Calculated properties

Crystal, Case, Theory, Remark, net growth per cycle (GPC) of Mo at 100 °C [atoms/nm²]
"thermal ALD of molybdenum films on Mo(110) from MoOCl4, with HCHO as the second reactant", "doses: 10 Pa for 2 s then 100 Pa for 10 s, with 5 s purges", a mean-field microkinetic model on optB88-vdW//rev-vdW-DF2 (worse than guessing on published processes), "this model missed its lab check; saturation is unsure, as dense layers rebuild the surface; no growth of Mo, with solid MoCl2 favoured; that may be false, as this functional puts deposition too far uphill; not yet steady", 0.00